Simulation summary

Q: What does r²SCAN give for near-interfacial V_O defect with one S atom added, a-HfO₂ on a-In₃GaZn₂O₈ (0.5 Å into the a-In₃GaZn₂O₈ from interface 1) (remark: one site in one model; a metastable level in HSE06; the glass itself may hold the carrier; the same calculation in HSE06 missed its lab check)?
A: The Et − Ev (+2/+1), a-In₃GaZn₂O₈ is 0.85 eV.

Q: What does HISS give for H interstitial near the amorphous Al₂O₃/amorphous In₃GaZn₂O₈ interface (3.2 Å from interface 1 in a-Al₂O₃, bonded to 1 O for q = +1 and to 2 Al + 1 Zn for q = -1) (remark: one site in one model; one charge is only metastable; its depth differs with its charge; the same calculation in HSE06 missed its lab check)?
A: The Et − Ev (+1/-1), a-In₃GaZn₂O₈ is 4.41 eV.